Calculated properties

Calculations on the Mg-B pair (Mg_Al–B_Al) in w-aluminum nitride (charge +1, spin 1, about Cs symmetry, nucleus: N with 3 Al at 1.91 Å and 1 Mg at 2.35 Å, 5.21 Å from the atom with the most spin) with PBEsol on HSE06 geometries yield an a_iso(¹⁴N) of 4.56 MHz, a ¹⁴N anisotropic hyperfine constant b (A∥ = a + 2b) of 9.80 MHz, a ¹⁴N quadrupole coupling constant e²qQ/h of 3.30 MHz and a N↑ − N↓ in the atom's Voronoi cell of 0.427 electrons.